formula & system & functional & remark & result \\
\hline
the gas-phase oxidative addition Pt(CH2CHCH2)2 + CH4 → PtH(CH2CHCH2)2(CH3) & - & transition-state theory with Eckart tunneling on PW6B95-D3(BJ)//ωB97X-D3(BJ) & the same calculation in ωB97M-V missed its lab check on rates; may be far slower at low pressure & base-10 logarithm of the limiting high-pressure rate constant k_∞ in cm³ molecule⁻¹ s⁻¹ at 100 °C -39.6; base-10 logarithm of the limiting high-pressure rate constant k_∞ in cm³ molecule⁻¹ s⁻¹ at 200 °C -33.9; base-10 logarithm of the limiting high-pressure rate constant k_∞ in cm³ molecule⁻¹ s⁻¹ at 300 °C -30.1; base-10 logarithm of the limiting high-pressure rate constant k_∞ in cm³ molecule⁻¹ s⁻¹ at 400 °C -27.4 \\
gas-phase formation of BClI2 and HCl from BCl2I and HI by protonolysis & - & transition-state theory with Eckart tunneling on PBE0-D3(BJ)//ωB97X-D3(BJ) & the same calculation in ωB97M-V missed its lab check on rates & base-10 logarithm of the limiting high-pressure rate constant k_∞ in cm³ molecule⁻¹ s⁻¹ at 100 °C -24.8; base-10 logarithm of the limiting high-pressure rate constant k_∞ in cm³ molecule⁻¹ s⁻¹ at 200 °C -22.4; base-10 logarithm of the limiting high-pressure rate constant k_∞ in cm³ molecule⁻¹ s⁻¹ at 300 °C -20.7; base-10 logarithm of the limiting high-pressure rate constant k_∞ in cm³ molecule⁻¹ s⁻¹ at 400 °C -19.5 \\
the gas-phase abstraction Ga(CH3)3 + CF3 → Ga(CH2)(CH3)2 + CHF3 & - & transition-state theory with Eckart tunneling on ωB97M-V//ωB97X-D3(BJ) & - & base-10 logarithm of the limiting high-pressure rate constant k_∞ in cm³ molecule⁻¹ s⁻¹ at 100 °C -17.0; base-10 logarithm of the limiting high-pressure rate constant k_∞ in cm³ molecule⁻¹ s⁻¹ at 200 °C -16.4; base-10 logarithm of the limiting high-pressure rate constant k_∞ in cm³ molecule⁻¹ s⁻¹ at 300 °C -15.9; base-10 logarithm of the limiting high-pressure rate constant k_∞ in cm³ molecule⁻¹ s⁻¹ at 400 °C -15.5 \\
gas-phase formation of Si(OH)4 and HCl from SiCl(OH)3 and H2O by protonolysis & - & transition-state theory with Eckart tunneling on PBE0-D3(BJ)//ωB97X-D3(BJ) & the same calculation in ωB97M-V missed its lab check on rates; part of the path wasn't followed, so the barrier may be higher & base-10 logarithm of the limiting high-pressure rate constant k_∞ in cm³ molecule⁻¹ s⁻¹ at 100 °C -21.6; base-10 logarithm of the limiting high-pressure rate constant k_∞ in cm³ molecule⁻¹ s⁻¹ at 200 °C -20.0; base-10 logarithm of the limiting high-pressure rate constant k_∞ in cm³ molecule⁻¹ s⁻¹ at 300 °C -19.0; base-10 logarithm of the limiting high-pressure rate constant k_∞ in cm³ molecule⁻¹ s⁻¹ at 400 °C -18.2 \\
Si(CH2)(CH3)3 + OH abstraction channel of the gas-phase O + Si(CH3)4 reaction & - & transition-state theory with Eckart tunneling on ωB97M-V//ωB97X-D3(BJ) & - & base-10 logarithm of the limiting high-pressure rate constant k_∞ in cm³ molecule⁻¹ s⁻¹ at 100 °C -13.2; base-10 logarithm of the limiting high-pressure rate constant k_∞ in cm³ molecule⁻¹ s⁻¹ at 200 °C -12.8; base-10 logarithm of the limiting high-pressure rate constant k_∞ in cm³ molecule⁻¹ s⁻¹ at 300 °C -12.5; base-10 logarithm of the limiting high-pressure rate constant k_∞ in cm³ molecule⁻¹ s⁻¹ at 400 °C -12.2 \\
gas-phase protolysis Ru(C2H5)Cp(CO)2 + CH3OH → Ru(CH3O)Cp(CO)2 + C2H6 & - & transition-state theory with Eckart tunneling on PW6B95-D3(BJ)//ωB97X-D3(BJ) & the same calculation in ωB97M-V missed its lab check on rates; part of the path wasn't followed, so the barrier may be higher & base-10 logarithm of the limiting high-pressure rate constant k_∞ in cm³ molecule⁻¹ s⁻¹ at 100 °C -37.1; base-10 logarithm of the limiting high-pressure rate constant k_∞ in cm³ molecule⁻¹ s⁻¹ at 200 °C -32.6; base-10 logarithm of the limiting high-pressure rate constant k_∞ in cm³ molecule⁻¹ s⁻¹ at 300 °C -29.6; base-10 logarithm of the limiting high-pressure rate constant k_∞ in cm³ molecule⁻¹ s⁻¹ at 400 °C -27.4 \\
the gas-phase protolysis Hf(OH)3F + H2O → Hf(OH)4 + HF & - & transition-state theory with Eckart tunneling on CCSD(T)//ωB97X-D3(BJ) & the same calculation in ωB97M-V missed its lab check on rates; its basis overbinds saddles with such heavy atoms, so the barrier is probably too low & base-10 logarithm of the limiting high-pressure rate constant k_∞ in cm³ molecule⁻¹ s⁻¹ at 100 °C -16.3; base-10 logarithm of the limiting high-pressure rate constant k_∞ in cm³ molecule⁻¹ s⁻¹ at 200 °C -15.1; base-10 logarithm of the limiting high-pressure rate constant k_∞ in cm³ molecule⁻¹ s⁻¹ at 300 °C -14.6; base-10 logarithm of the limiting high-pressure rate constant k_∞ in cm³ molecule⁻¹ s⁻¹ at 400 °C -14.3 \\
gas-phase protolysis Ir(EtCp)(CO)2 + N2H4 → Ir(NH2NH)(CO)2 + EtCpH & EtCpH: 1-ethylcyclopentadiene & transition-state theory with Eckart tunneling on PBE0-D3(BJ)//ωB97X-D3(BJ) & the same calculation in ωB97M-V missed its lab check on rates & base-10 logarithm of the limiting high-pressure rate constant k_∞ in cm³ molecule⁻¹ s⁻¹ at 100 °C -28.7; base-10 logarithm of the limiting high-pressure rate constant k_∞ in cm³ molecule⁻¹ s⁻¹ at 200 °C -25.8; base-10 logarithm of the limiting high-pressure rate constant k_∞ in cm³ molecule⁻¹ s⁻¹ at 300 °C -23.8; base-10 logarithm of the limiting high-pressure rate constant k_∞ in cm³ molecule⁻¹ s⁻¹ at 400 °C -22.4 \\
the gas-phase ligand exchange SiHCl(CH3)2 + SiH4 → SiH2ClCH3 + SiH3CH3 & - & transition-state theory with Eckart tunneling on ωB97M-V//ωB97X-D3(BJ) & not checked against measurements & base-10 logarithm of the limiting high-pressure rate constant k_∞ in cm³ molecule⁻¹ s⁻¹ at 100 °C -52.7; base-10 logarithm of the limiting high-pressure rate constant k_∞ in cm³ molecule⁻¹ s⁻¹ at 200 °C -44.5; base-10 logarithm of the limiting high-pressure rate constant k_∞ in cm³ molecule⁻¹ s⁻¹ at 300 °C -39.2; base-10 logarithm of the limiting high-pressure rate constant k_∞ in cm³ molecule⁻¹ s⁻¹ at 400 °C -35.4 \\
gas-phase reaction of VOCl3 with CH3CH(CH3)OH giving VO(CH3CH(CH3)O)Cl2 and HCl & - & transition-state theory with Eckart tunneling on PW6B95-D3(BJ)//ωB97X-D3(BJ) & the same calculation in ωB97M-V missed its lab check on rates & base-10 logarithm of the limiting high-pressure rate constant k_∞ in cm³ molecule⁻¹ s⁻¹ at 100 °C -19.7; base-10 logarithm of the limiting high-pressure rate constant k_∞ in cm³ molecule⁻¹ s⁻¹ at 200 °C -18.8; base-10 logarithm of the limiting high-pressure rate constant k_∞ in cm³ molecule⁻¹ s⁻¹ at 300 °C -18.2; base-10 logarithm of the limiting high-pressure rate constant k_∞ in cm³ molecule⁻¹ s⁻¹ at 400 °C -17.7 \\
gas-phase ligand exchange between NbH3Cl2 and SiH4 to form NbH4Cl and SiH3Cl & - & transition-state theory with Eckart tunneling on PW6B95-D3(BJ)//ωB97X-D3(BJ) & not checked against measurements & base-10 logarithm of the limiting high-pressure rate constant k_∞ in cm³ molecule⁻¹ s⁻¹ at 100 °C -25.9; base-10 logarithm of the limiting high-pressure rate constant k_∞ in cm³ molecule⁻¹ s⁻¹ at 200 °C -22.2; base-10 logarithm of the limiting high-pressure rate constant k_∞ in cm³ molecule⁻¹ s⁻¹ at 300 °C -20.0; base-10 logarithm of the limiting high-pressure rate constant k_∞ in cm³ molecule⁻¹ s⁻¹ at 400 °C -19.0 \\
gas-phase abstraction Rh(EtCp)(cod) + CH3 → Rh(cyclo[CH2CH2CHCHCH2CHCHCH])(EtCp) + CH4 & cod: 1,5-cyclooctadiene & transition-state theory with Eckart tunneling on PW6B95-D3(BJ)//ωB97X-D3(BJ) & not checked against measurements & base-10 logarithm of the limiting high-pressure rate constant k_∞ in cm³ molecule⁻¹ s⁻¹ at 100 °C -16.0; base-10 logarithm of the limiting high-pressure rate constant k_∞ in cm³ molecule⁻¹ s⁻¹ at 200 °C -15.5; base-10 logarithm of the limiting high-pressure rate constant k_∞ in cm³ molecule⁻¹ s⁻¹ at 300 °C -15.1; base-10 logarithm of the limiting high-pressure rate constant k_∞ in cm³ molecule⁻¹ s⁻¹ at 400 °C -14.8 \\
the gas-phase protolysis W(OH)Cl4 + H2O → W(OH)2Cl3 + HCl & - & transition-state theory with Eckart tunneling on r2SCAN-D4//ωB97X-D3(BJ) & the same calculation in ωB97M-V missed its lab check on rates; strong spin-orbit coupling is left out & base-10 logarithm of the limiting high-pressure rate constant k_∞ in cm³ molecule⁻¹ s⁻¹ at 100 °C -13.1; base-10 logarithm of the limiting high-pressure rate constant k_∞ in cm³ molecule⁻¹ s⁻¹ at 200 °C -13.2; base-10 logarithm of the limiting high-pressure rate constant k_∞ in cm³ molecule⁻¹ s⁻¹ at 300 °C -13.3; base-10 logarithm of the limiting high-pressure rate constant k_∞ in cm³ molecule⁻¹ s⁻¹ at 400 °C -13.3 \\
the gas-phase ligand exchange TiCpCl3 + AlH3 → TiHCl3 + AlH2Cp & - & transition-state theory with Eckart tunneling on CCSD(T)//ωB97X-D3(BJ) & not checked against measurements; in ωB97M-V at 300 °C it's limited by the products' separation, so only an upper bound; one step's saddle wasn't found in DFT; its basis overbinds saddles with such heavy atoms, so the barrier is probably too low & base-10 logarithm of the limiting high-pressure rate constant k_∞ in cm³ molecule⁻¹ s⁻¹ at 100 °C -26.3; base-10 logarithm of the limiting high-pressure rate constant k_∞ in cm³ molecule⁻¹ s⁻¹ at 200 °C -22.4; base-10 logarithm of the limiting high-pressure rate constant k_∞ in cm³ molecule⁻¹ s⁻¹ at 300 °C -19.8; base-10 logarithm of the limiting high-pressure rate constant k_∞ in cm³ molecule⁻¹ s⁻¹ at 400 °C -18.1 \\
vapor-phase oxidative addition (OA) step RhH(PF3)3 + SiH2Cl2 → RhH(SiH2Cl)Cl(PF3)3 & - & transition-state theory with Eckart tunneling on PW6B95-D3(BJ)//ωB97X-D3(BJ) & the same calculation in ωB97M-V missed its lab check on rates; may be far slower at low pressure & base-10 logarithm of the limiting high-pressure rate constant k_∞ in cm³ molecule⁻¹ s⁻¹ at 100 °C -20.1; base-10 logarithm of the limiting high-pressure rate constant k_∞ in cm³ molecule⁻¹ s⁻¹ at 200 °C -19.3; base-10 logarithm of the limiting high-pressure rate constant k_∞ in cm³ molecule⁻¹ s⁻¹ at 300 °C -18.7; base-10 logarithm of the limiting high-pressure rate constant k_∞ in cm³ molecule⁻¹ s⁻¹ at 400 °C -18.3 \\
MoF5 + (CH3)3CNH2 → Mo((CH3)3CNH)F4 + HF (protonolysis, gas phase) & - & transition-state theory with Eckart tunneling on PW6B95-D3(BJ)//ωB97X-D3(BJ) & the same calculation in ωB97M-V missed its lab check on rates; overstated, as the saddle lies below the reactants & base-10 logarithm of the limiting high-pressure rate constant k_∞ in cm³ molecule⁻¹ s⁻¹ at 100 °C -14.1; base-10 logarithm of the limiting high-pressure rate constant k_∞ in cm³ molecule⁻¹ s⁻¹ at 200 °C -14.4; base-10 logarithm of the limiting high-pressure rate constant k_∞ in cm³ molecule⁻¹ s⁻¹ at 300 °C -14.6; base-10 logarithm of the limiting high-pressure rate constant k_∞ in cm³ molecule⁻¹ s⁻¹ at 400 °C -14.7 \\
gas-phase reaction Rh(hfac)(CO)2 + HI → RhH(hfac)I(CO)2 & hfac: hexafluoroacetylacetonate & transition-state theory with Eckart tunneling on ωB97M-V//ωB97X-D3(BJ) & this method missed its lab check on rates; may be far slower at low pressure & base-10 logarithm of the limiting high-pressure rate constant k_∞ in cm³ molecule⁻¹ s⁻¹ at 100 °C -20.3; base-10 logarithm of the limiting high-pressure rate constant k_∞ in cm³ molecule⁻¹ s⁻¹ at 200 °C -18.9; base-10 logarithm of the limiting high-pressure rate constant k_∞ in cm³ molecule⁻¹ s⁻¹ at 300 °C -18.0; base-10 logarithm of the limiting high-pressure rate constant k_∞ in cm³ molecule⁻¹ s⁻¹ at 400 °C -17.4 \\
gas-phase ligand exchange between SiHCl3 and In(CH3)3 to form SiHCl2CH3 and In(CH3)2Cl & - & transition-state theory with Eckart tunneling on PW6B95-D3(BJ)//ωB97X-D3(BJ) & not checked against measurements & base-10 logarithm of the limiting high-pressure rate constant k_∞ in cm³ molecule⁻¹ s⁻¹ at 100 °C -26.4; base-10 logarithm of the limiting high-pressure rate constant k_∞ in cm³ molecule⁻¹ s⁻¹ at 200 °C -24.1; base-10 logarithm of the limiting high-pressure rate constant k_∞ in cm³ molecule⁻¹ s⁻¹ at 300 °C -22.6; base-10 logarithm of the limiting high-pressure rate constant k_∞ in cm³ molecule⁻¹ s⁻¹ at 400 °C -21.6 \\
gas-phase formation of SiCl2(NH2)2 and HCl from SiCl3NH2 and NH3 by protonolysis & - & transition-state theory with Eckart tunneling on PW6B95-D3(BJ)//ωB97X-D3(BJ) & the same calculation in ωB97M-V missed its lab check on rates & base-10 logarithm of the limiting high-pressure rate constant k_∞ in cm³ molecule⁻¹ s⁻¹ at 100 °C -19.6; base-10 logarithm of the limiting high-pressure rate constant k_∞ in cm³ molecule⁻¹ s⁻¹ at 200 °C -18.5; base-10 logarithm of the limiting high-pressure rate constant k_∞ in cm³ molecule⁻¹ s⁻¹ at 300 °C -17.7; base-10 logarithm of the limiting high-pressure rate constant k_∞ in cm³ molecule⁻¹ s⁻¹ at 400 °C -17.1 \\
gas-phase proton-transfer ligand exchange between Si(CH3)3(N(CH3)2) and PH3 forming CH3Si(CH3)2PH2 + HN(CH3)2 & - & transition-state theory with Eckart tunneling on r2SCAN-D4//ωB97X-D3(BJ) & the same calculation in ωB97M-V missed its lab check on rates & base-10 logarithm of the limiting high-pressure rate constant k_∞ in cm³ molecule⁻¹ s⁻¹ at 100 °C -33.9; base-10 logarithm of the limiting high-pressure rate constant k_∞ in cm³ molecule⁻¹ s⁻¹ at 200 °C -29.7; base-10 logarithm of the limiting high-pressure rate constant k_∞ in cm³ molecule⁻¹ s⁻¹ at 300 °C -26.9; base-10 logarithm of the limiting high-pressure rate constant k_∞ in cm³ molecule⁻¹ s⁻¹ at 400 °C -25.0 \\
the gas-phase ligand exchange TaI5 + TiCl4 → TaClI4 + TiCl3I & - & transition-state theory with Eckart tunneling on ωB97M-V//ωB97X-D3(BJ) & not checked against measurements; overstated, as the saddle lies below the reactants & base-10 logarithm of the limiting high-pressure rate constant k_∞ in cm³ molecule⁻¹ s⁻¹ at 100 °C -13.9; base-10 logarithm of the limiting high-pressure rate constant k_∞ in cm³ molecule⁻¹ s⁻¹ at 200 °C -14.3; base-10 logarithm of the limiting high-pressure rate constant k_∞ in cm³ molecule⁻¹ s⁻¹ at 300 °C -14.5; base-10 logarithm of the limiting high-pressure rate constant k_∞ in cm³ molecule⁻¹ s⁻¹ at 400 °C -14.7 \\
vapor-phase oxidative addition (OA) step RuCl2(CO)2 + N2H4 → Ru(NH2)2Cl2(CO)2 & - & transition-state theory with Eckart tunneling on r2SCAN-D4//ωB97X-D3(BJ) & the same calculation in ωB97M-V missed its lab check on rates; spin-contaminated; may be far slower at low pressure; the pair may be trapped as a complex & base-10 logarithm of the limiting high-pressure rate constant k_∞ in cm³ molecule⁻¹ s⁻¹ at 100 °C -15.3; base-10 logarithm of the limiting high-pressure rate constant k_∞ in cm³ molecule⁻¹ s⁻¹ at 200 °C -15.1; base-10 logarithm of the limiting high-pressure rate constant k_∞ in cm³ molecule⁻¹ s⁻¹ at 300 °C -15.0; base-10 logarithm of the limiting high-pressure rate constant k_∞ in cm³ molecule⁻¹ s⁻¹ at 400 °C -14.8 \\
vapor-phase oxidative addition (OA) step Ru(CH2CHCH2)2 + CH4 → RuH(CH2CHCH2)2(CH3) & - & transition-state theory with Eckart tunneling on ωB97M-V//ωB97X-D3(BJ) & this method missed its lab check on rates; may be far slower at low pressure & base-10 logarithm of the limiting high-pressure rate constant k_∞ in cm³ molecule⁻¹ s⁻¹ at 100 °C -17.8; base-10 logarithm of the limiting high-pressure rate constant k_∞ in cm³ molecule⁻¹ s⁻¹ at 200 °C -16.8; base-10 logarithm of the limiting high-pressure rate constant k_∞ in cm³ molecule⁻¹ s⁻¹ at 300 °C -16.1; base-10 logarithm of the limiting high-pressure rate constant k_∞ in cm³ molecule⁻¹ s⁻¹ at 400 °C -15.6 \\
gas-phase formation of MoOClF3 and HCl from MoOCl2F2 and HF by protonolysis & - & transition-state theory with Eckart tunneling on PW6B95-D3(BJ)//ωB97X-D3(BJ) & the same calculation in ωB97M-V missed its lab check on rates & base-10 logarithm of the limiting high-pressure rate constant k_∞ in cm³ molecule⁻¹ s⁻¹ at 100 °C -17.9; base-10 logarithm of the limiting high-pressure rate constant k_∞ in cm³ molecule⁻¹ s⁻¹ at 200 °C -16.9; base-10 logarithm of the limiting high-pressure rate constant k_∞ in cm³ molecule⁻¹ s⁻¹ at 300 °C -16.2; base-10 logarithm of the limiting high-pressure rate constant k_∞ in cm³ molecule⁻¹ s⁻¹ at 400 °C -15.8 \\
the gas-phase reaction Hf(MeCp)2(CH3)2 + SiH3OSiOSiH3 → Hf(Si(CH3)(OSiH3)2)(MeCp)2(CH3) & second reactant: a molecular model of a twofold Si, which is a silylene; surface modeled: silica & transition-state theory with Eckart tunneling on ωB97M-V//ωB97X-D3(BJ) & not checked against measurements; overstated, as the saddle lies below the reactants & base-10 logarithm of the limiting high-pressure rate constant k_∞ in cm³ molecule⁻¹ s⁻¹ at 100 °C -14.2; base-10 logarithm of the limiting high-pressure rate constant k_∞ in cm³ molecule⁻¹ s⁻¹ at 200 °C -14.7; base-10 logarithm of the limiting high-pressure rate constant k_∞ in cm³ molecule⁻¹ s⁻¹ at 300 °C -15.0; base-10 logarithm of the limiting high-pressure rate constant k_∞ in cm³ molecule⁻¹ s⁻¹ at 400 °C -15.2 \\
gas-phase addition WOF4 + SiCl(CH3)3 → W(Si(CH3)3(O))ClF4 & - & transition-state theory with Eckart tunneling on PW6B95-D3(BJ)//ωB97X-D3(BJ) & not checked against measurements; may be far slower at low pressure & base-10 logarithm of the limiting high-pressure rate constant k_∞ in cm³ molecule⁻¹ s⁻¹ at 100 °C -26.3; base-10 logarithm of the limiting high-pressure rate constant k_∞ in cm³ molecule⁻¹ s⁻¹ at 200 °C -24.0; base-10 logarithm of the limiting high-pressure rate constant k_∞ in cm³ molecule⁻¹ s⁻¹ at 300 °C -22.5; base-10 logarithm of the limiting high-pressure rate constant k_∞ in cm³ molecule⁻¹ s⁻¹ at 400 °C -21.4 \\
gas-phase formation of Hf(CH3CH2O)(CH3O)3 and CH3OH from Hf(CH3O)4 and CH3CH2OH by protonolysis & - & transition-state theory with Eckart tunneling on r2SCAN-D4//ωB97X-D3(BJ) & the same calculation in ωB97M-V missed its lab check on rates; overstated, as the saddle lies below the reactants & base-10 logarithm of the limiting high-pressure rate constant k_∞ in cm³ molecule⁻¹ s⁻¹ at 100 °C -11.3; base-10 logarithm of the limiting high-pressure rate constant k_∞ in cm³ molecule⁻¹ s⁻¹ at 200 °C -12.0; base-10 logarithm of the limiting high-pressure rate constant k_∞ in cm³ molecule⁻¹ s⁻¹ at 300 °C -12.4; base-10 logarithm of the limiting high-pressure rate constant k_∞ in cm³ molecule⁻¹ s⁻¹ at 400 °C -12.7 \\
the gas-phase ligand exchange WO2Cl2 + AlH(CH3)2 → WH(O)2Cl + Al(CH3)2Cl & - & transition-state theory with Eckart tunneling on ωB97M-V//ωB97X-D3(BJ) & not checked against measurements; in ωB97M-V at 300 °C it's limited by collisions, so only an upper bound; overstated, as the saddle lies below the reactants & base-10 logarithm of the limiting high-pressure rate constant k_∞ in cm³ molecule⁻¹ s⁻¹ at 100 °C -9.5; base-10 logarithm of the limiting high-pressure rate constant k_∞ in cm³ molecule⁻¹ s⁻¹ at 200 °C -9.4; base-10 logarithm of the limiting high-pressure rate constant k_∞ in cm³ molecule⁻¹ s⁻¹ at 300 °C -9.4; base-10 logarithm of the limiting high-pressure rate constant k_∞ in cm³ molecule⁻¹ s⁻¹ at 400 °C -9.7 \\
the gas-phase ligand exchange Pt(CH3)2(CO)2 + SiCl(CH3)3 → Pt(CH3)Cl(CO)2 + Si(CH3)4 & - & transition-state theory with Eckart tunneling on r2SCAN-D4//ωB97X-D3(BJ) & not checked against measurements & base-10 logarithm of the limiting high-pressure rate constant k_∞ in cm³ molecule⁻¹ s⁻¹ at 100 °C -44.2; base-10 logarithm of the limiting high-pressure rate constant k_∞ in cm³ molecule⁻¹ s⁻¹ at 200 °C -38.2; base-10 logarithm of the limiting high-pressure rate constant k_∞ in cm³ molecule⁻¹ s⁻¹ at 300 °C -34.2; base-10 logarithm of the limiting high-pressure rate constant k_∞ in cm³ molecule⁻¹ s⁻¹ at 400 °C -31.4 \\
gas-phase formation of TiBr2F2 and HBr from TiBr3F and HF by protonolysis & - & transition-state theory with Eckart tunneling on ωB97M-V//ωB97X-D3(BJ) & this method missed its lab check on rates & base-10 logarithm of the limiting high-pressure rate constant k_∞ in cm³ molecule⁻¹ s⁻¹ at 100 °C -17.5; base-10 logarithm of the limiting high-pressure rate constant k_∞ in cm³ molecule⁻¹ s⁻¹ at 200 °C -16.6; base-10 logarithm of the limiting high-pressure rate constant k_∞ in cm³ molecule⁻¹ s⁻¹ at 300 °C -16.0; base-10 logarithm of the limiting high-pressure rate constant k_∞ in cm³ molecule⁻¹ s⁻¹ at 400 °C -15.5 \\
vapor-phase oxidative addition (OA) step Ru(C6H6) + HF → RuH(C6H6)F & - & transition-state theory with Eckart tunneling on r2SCAN-D4//ωB97X-D3(BJ) (ωB97X-V for some structures) & the same calculation in ωB97M-V missed its lab check on rates; needs a change of spin, so may be far slower; may be far slower at low pressure; a path in another spin may be far faster & log10 of the HPL rate coefficient (cm³ molecule⁻¹ s⁻¹) on the triplet PES at 100 °C -10.5; log10 of the HPL rate coefficient (cm³ molecule⁻¹ s⁻¹) on the triplet PES at 200 °C -10.6; log10 of the HPL rate coefficient (cm³ molecule⁻¹ s⁻¹) on the triplet PES at 300 °C -10.6; log10 of the HPL rate coefficient (cm³ molecule⁻¹ s⁻¹) on the triplet PES at 400 °C -10.6 \\
gas-phase protolysis ScCp2Cl + CH3OH → Sc(CH3O)CpCl + CpH & - & transition-state theory with Eckart tunneling on PBE0-D3(BJ)//ωB97X-D3(BJ) & the same calculation in ωB97M-V missed its lab check on rates & base-10 logarithm of the limiting high-pressure rate constant k_∞ in cm³ molecule⁻¹ s⁻¹ at 100 °C -18.6; base-10 logarithm of the limiting high-pressure rate constant k_∞ in cm³ molecule⁻¹ s⁻¹ at 200 °C -17.9; base-10 logarithm of the limiting high-pressure rate constant k_∞ in cm³ molecule⁻¹ s⁻¹ at 300 °C -17.3; base-10 logarithm of the limiting high-pressure rate constant k_∞ in cm³ molecule⁻¹ s⁻¹ at 400 °C -16.9 \\